compound  space group  method  lowest optical phonon frequency at Γ (imaginary shown as negative) [cm-1]
Ga5NAs4  R3m  GFN1-xTB (tight binding)  34.60
LiNa2CuSe2  P-6m2  SevenNet-l3i5 (machine-learned potential)  48.87